First-principles data

LiVN2 in R-3m; r2SCAN; ρ 4.09 g cm⁻³; atomisation energy per atom 4.88 eV atom⁻¹; Fermi-level density of states 0.022 per eV per atom
Cd$_2$RaAs$_2$ in P-3m1; r2SCAN+rVV10; magnetization M 0.00 μB per atom
Al$_3$La$_2$I$_{12}$Br$_3$ in C2; r2SCAN; atomic volume 69.8 Å3/atom
Rh$_7$Mn$_5$Sb$_2$ in R-3m; r2SCAN+rVV10; ρ 10.02 g cm⁻³; atomisation energy per atom 5.08 eV atom⁻¹; Fermi-level density of states 0.24 per eV per atom
Fe$_2$O$_5$As in I4$_1$/amd; r2SCAN; largest site-resolved magnetic moment 3.72 Bohr magnetons; magnetization 0.00 T; absolute spin polarisation at the Fermi level 0.0 %; magnetic energy difference ΔE = E$_{other}$ − E$_{FM}$ (lowest-energy other order) -65 meV per magnetic atom
Y$_2$GeI$_2$ in P-3m1; PBE; magnetization M 0.00 μB per atom
MnV2N3 in P-62m; r2SCAN; largest site-resolved magnetic moment 2.53 Bohr magnetons; magnetization 0.43 T; absolute spin polarisation at the Fermi level 53 %; magnetic energy difference ΔE = E$_{other}$ − E$_{FM}$ (lowest-energy other order) 62 meV per magnetic atom
Fe$_3$Zr$_2$Si in R-3m; PBE; largest site-resolved magnetic moment 1.64 Bohr magnetons; magnetization 0.54 T; absolute spin polarisation at the Fermi level 4 %; magnetic energy difference ΔE = E$_{other}$ − E$_{FM}$ (lowest-energy other order) 8 meV per magnetic atom